Calculated properties

1. Si, $\mathrm{O_{Si}}$, ground-state structure at each charge state q: r2SCAN meta-GGA (remark: one charge would lose its carrier to a band) transition level above valence band (+1/0) -0.13 eV, pressure coefficient of the transition level's height above the valence band (+1/0) -53 meV/GPa, pressure coefficient of the transition level's depth below the conduction band (+1/0) 35 meV/GPa [experiment: Si (Fd-3m): defect level below the conduction band 0.16 eV (for O, donor, deep level)]
2. wurtzite BeO (space group P6$_{3}$mc), $\mathrm{Co_{Be}}$: DD-RSH-CAM (remark: less sure for a partly filled d or f shell; the host's gap may be too wide; this method missed its lab check) transition level above valence band (+1/0) 3.25 eV, transition level below conduction band (+1/0) 8.42 eV, transition level above valence band (0/-1) 9.04 eV, transition level below conduction band (0/-1) 2.64 eV, transition level above valence band (-1/-2) 10.76 eV, transition level below conduction band (-1/-2) 0.91 eV